Ta_Hf defect near the interface between amorphous HfO2 and the amorphous SiO2 beneath it, layer: amorphous HfO2, distance from interface 2: 0.1 Å, bonded atoms: 7 O by HSE06 hybrid DFT (remark: one site in one model; a metastable level; includes a wider rearrangement of the stack; this method missed its lab check) -> thermodynamic charge-state transition energy (0/-1) measured from the valence band top of amorphous SiO2 4.43 eV, thermodynamic transition level (0/-1), energy below the conduction band minimum of amorphous SiO2 3.05 eV
O vacancy near the interface of SiO2 on Si3N4 (model 2), layer: amorphous SiO2, distance from interface 1: 0.6 Å, bonded atoms: 2 Si by HSE06 hybrid DFT (remark: one site in one model; this method missed its lab check) -> thermodynamic charge-state transition energy (0/-1) measured from the valence band top of amorphous SiO2 6.15 eV, thermodynamic transition level (0/-1), energy below the conduction band minimum of amorphous SiO2 1.32 eV
V_C near the interface in SiO2/4H-SiC model 3, with SiO2 on both polar faces, in 4H-SiC at a depth of 3.8 Å from its Si-face (0001) interface with SiO2 (no. 1), 4 Si in the site's first shell by HSE06 hybrid DFT (remark: one site in one model; this method missed its lab check) -> thermodynamic charge-state transition energy (+1/0) measured from the valence band top of amorphous SiO2 3.88 eV, thermodynamic transition level (+1/0), energy below the conduction band minimum of amorphous SiO2 3.59 eV, ε(0/-1) − E_VBM, 4H-SiC 2.68 eV, energy of the 4H-SiC CBM above the 0/-1 transition level 0.45 eV, thermodynamic charge-state transition energy (0/-1) measured from the valence band top of amorphous SiO2 5.15 eV, thermodynamic transition level (0/-1), energy below the conduction band minimum of amorphous SiO2 2.32 eV
Sb on Si's site near the interface of SiO2 on Si(001) (model 3), 1.2 Å into the amorphous SiO2 from interface 2, at a site bonded to 4 O by HSE06 hybrid DFT (remark: one site in one model; includes a wider rearrangement of the stack; not converged with the cell's size; this method missed its lab check) -> thermodynamic charge-state transition energy (0/-1) measured from the valence band top of amorphous SiO2 4.89 eV, thermodynamic transition level (0/-1), energy below the conduction band minimum of amorphous SiO2 2.58 eV
interstitial H near the amorphous SiO2/β-Ga2O3(010) interface, depth of 3.4 Å in amorphous SiO2 from interface 1, 1 O neighbor(s) in charge state +1, 1 Si neighbor(s) in charge state -1 by HSE06 hybrid DFT (remark: one site in one model; one charge is only metastable; its depth differs with its charge; this method missed its lab check) -> thermodynamic charge-state transition energy (+1/-1) measured from the valence band top of amorphous SiO2 4.65 eV, thermodynamic transition level (+1/-1), energy below the conduction band minimum of amorphous SiO2 2.82 eV